DFT results

Compound; System; Method; Remark; O 1s XPS binding energy shift (initial-state approximation) referenced to the mean of all O sites in the defect-free film [eV]; Initial-state O 1s core-level shift (CLS) from the same atom's binding energy in the pristine structure [eV]
a-InGaZnO4 (low density, 5.53 g/cc); "O atom (bonded to 1 In, 1 Ga and 1 Zn; 2.80 Å from the defect) at interstitial H (charge -1; as H on metal; nearest metals In at 1.9 Å, In at 2.0 Å, Zn at 2.2 Å, Ga at 3.2 Å and Zn at 3.3 Å)"; r2SCAN; "not checked against measurements; a learned potential made the glass; usually not the lowest form at this charge; without the cell's charged background, about 0.2 eV higher per unit of positive charge; with the core hole its sign may differ"; -0.38; -0.34